Simulation summary

## RhPb (space group P6/mmm), r2SCAN structure
PBEsol results
⟨v<sub>F</sub>⟩: 7.82 ×10⁵ m/s

## a-InGaZnO<sub>4</sub>, In atom (bonded to 5 O; 3.59 Å from the defect) at interstitial H (charge -1; as a hydroxyl; nearest metals Zn at 2.3 Å, Zn at 2.5 Å, Ga at 2.6 Å, Zn at 2.6 Å and Ga at 2.7 Å)
r²SCAN results
remark: such values missed their lab check, which had only other elements; a learned potential made the glass; metals trap two of the electrons, and in HSE06 such forms are almost never as stable as charge +1; the sign means little, as η is near 1
¹¹⁵In quadrupolar coupling constant C_Q: -212 MHz
electric field gradient asymmetry parameter: 0.99

## low-cristobalite SiO<sub>2</sub> (101) facet terminated by single silanols at 4.9/nm², Cl atom (in Cl3Hf; bonded to Hf; accepting an H bond from O; one of 3 alike) of the adsorbed product of the step O-H* + HfCl4 → O-HfCl3* + HCl, θ = 0.61 nm⁻²
PBEsol ΔSCF on r2SCAN+rVV10 geometries results
remark: not checked against measurements; the product may have lower forms
Cl 2p3/2 binding energy shift relative to Cl bonded to Hf in gas-phase HfCl<sub>4</sub>: -1.29 eV

## second intermediate in the aqueous cleavage of the Si-O bond of SiF3-OSi(OH)2F (a cluster model of SiO2) by F⁻, 3 further explicit waters, etchant at 1 mol/L, associative path; at this point: adduct
ωB97M-V/SMD//B3LYP-D4 results
Si–O(leaving group) Wiberg bond index: 0.56
IAO charge on the central Si atom: 1.98 e
q<sub>IAO</sub>(leaving O): -1.04 e

## the aqueous conversion of [Co(C6H5O2)(H2O)4]⁺ (octahedral, quartet, ligand bound by 1 phenolic O and 1 phenolic OH, protonated at coordinated phenolic O) to [Co(C6H5O2)(H2O)3]⁺ (trigonal bipyramidal, quartet, ligand bound by 1 phenolic O and 1 phenolic OH, protonated at coordinated phenolic O), balanced by liquid water; ligand, in any protonation state: catecholate
LC-ωPBE-D3(BJ)/SMD//B3LYP-D4 with no outer waters results
remark: not checked against measurements
ΔG⦵ at 25 °C: 1.3 kJ/mol

## Si(100)-(2×1):H with one H per dimer atom, reaction Si-H* + Hf(MeCp)2Me(OMe) → Si-Hf(MeCp)2Me* + MeOH (Hf(MeCp)2Me(OMe) = methoxo(methyl)bis(methylcyclopentadienyl)hafnium), 1.18 nm² supercell
optB88-vdW//r2SCAN+rVV10 results
remark: not checked against measurements
reaction energy to the adsorbed products, relative to the separated reactants: 0.53 eV
overall energy change of reaction from isolated reactants to isolated products: 0.74 eV
E<sub>des</sub> of the gaseous product: 0.21 eV

## monoclinic HfO<sub>2</sub> (space group P2<sub>1</sub>/c), complex of interstitial hydrogen and tungsten on the hafnium site, lowest formation energy configuration for each q
HSE06 results
remark: the supercell may bias an open shell's anisotropy; not checked against measurements
ΔE<sub>form</sub> at ε<sub>vol</sub> = -1.5% (hydrostatic), q = -1, E<sub>F</sub> at VBM: 65 meV
ΔE<sub>form</sub> at ε<sub>vol</sub> = +1.5% (hydrostatic), q = -1, E<sub>F</sub> at VBM: -35 meV
E<sub>form</sub>(ε<sub>biax</sub> = -2%) − E<sub>form</sub>(ε<sub>biax</sub> = 0), (001) plane, q = -1, E<sub>F</sub> = E<sub>V</sub>: 236 meV
E<sub>form</sub>(ε<sub>biax</sub> = +2%) − E<sub>form</sub>(ε<sub>biax</sub> = 0), (001) plane, q = -1, E<sub>F</sub> = E<sub>V</sub>: -176 meV
formation energy relative to the unstrained crystal at -1% strain under [100] uniaxial stress, charge -1, Fermi energy at the valence band edge: 76 meV
formation energy relative to the unstrained crystal at +1% strain under [100] uniaxial stress, charge -1, Fermi energy at the valence band edge: -82 meV

## amorphous In-Ga-Zn oxide (In:Ga:Zn = 2:1:3), In atom (bonded to 5 O; to 6 O without the defect; 3.76 Å from the defect) at an O vacancy (charge 0; the missing O was bonded to 1 In, 1 Ga and 2 Zn; nearest metals Zn at 1.7 Å, In at 1.7 Å, Ga at 2.0 Å, Zn at 2.4 Å and Zn at 3.5 Å)
LAK on r2SCAN geometries results
remark: such values missed their lab check, which had only other elements; a learned potential made the glass; it may ionize in a larger cell; includes a lasting rearrangement of the glass
¹¹⁵In quadrupolar coupling constant C_Q: 143 MHz